DFT results

| Compound | Symmetry | Case | Method | Remark | Result |
|---|---|---|---|---|---|
| Sr4Cl3FAt4 | I-42m | - | rVV10 | - | mean electron mass 0.22 m_e |
| MgZn3O4 | I-42m | - | PBEsol on HSE06 bands + spin-orbit coupling | - | electron mobility at 300 K (mean over directions) 217.2 cm²/(V s); electron mobility at 300 K (in the basal plane) 218.2 cm²/(V s); electron mobility at 300 K (along c) 215.0 cm²/(V s); electron mobility at 300 K (along the stress) 218.2 cm²/(V s); electron mobility at 300 K (across the stress, on average) 216.6 cm²/(V s) |
| zinc-blende BeS | F-43m | - | sX-LDA | without LO-TO splitting | top optical phonon 594 cm-1 |
| Ti3Sn intermetallic | Pm-3m | +1.6% biaxial strain in the (001) plane | BEEF-vdW | - | density of states within about 0.2 eV of the Fermi level 1.507 states/eV per atom; mean Fermi velocity 1.898 10⁵ m/s; energy relative to the unstrained cell 0.931 meV/atom; mean in-plane stress, positive in tension 0.421 GPa |
| Hf2CSe | R-3m | - | DFT-HSE06 | - | calculated band gap 0.00 eV |
| LaMgNi2Ga2 intermetallic | P-3m1 | at 3 GPa | DFT-PBEsol | - | calculated band gap 0.00 eV |
| TaMoRu3Rh3 | P-6m2 | - | PET-OMAD-S (machine-learned potential) | - | energy of formation -0.30 eV/atom |
| Ge5Si | P3m1 | +1.6% uniaxial strain along [0001], other dimensions held | Tersoff (force field) | - | energy relative to the unstrained cell 2.908 meV/atom; uniaxial stress, positive in tension 2.601 GPa |
| Sr3SnSe4 (strontium tin selenide) | Pm-3m | - | DFT-r2SCAN | - | energy of formation -1.87 eV/atom |
| InCsF2Cl2 | P4/mmm | - | PBEsol+D3(BJ) | - | median energy of the optical transitions 9.915 eV |
| Zn2HgBeMg2Te6 | C2 | - | DFT-r2SCAN | - | mean electronic relative permittivity 7.237; long-wavelength refractive index (mean over directions) 2.690 |
| K4H2ClBr | P2/m | +1.5% biaxial strain in the (001) plane | DFT-HSE06 | - | volume 29.6 Å³/atom |
| Ti2Ag intermetallic | I4/mmm | -1.5% uniaxial strain along [001], other dimensions held | DFT-HSE06 | - | calculated band gap 0.00 eV |
| NbV3Au4 intermetallic | I4/mmm | - | DFT (LDA) | doubtful: the run may have ended in a false, metastable or unconverged electronic or spin state | largest spin moment on one atom 0.000 μB |
| Eu2FeH6 (europium iron hydride) | Fm-3m | +1% biaxial strain in the (001) plane | DFT-PBEsol | - | lowest optical phonon at the zone centre (negative if imaginary) 105.9 cm⁻¹ |
| Sc2InAlN4 (scandium indium aluminum nitride) | R-3m | -0.75% biaxial strain in the (0001) plane | DFT-HSE06 | - | calculated smallest direct gap 3.290 eV |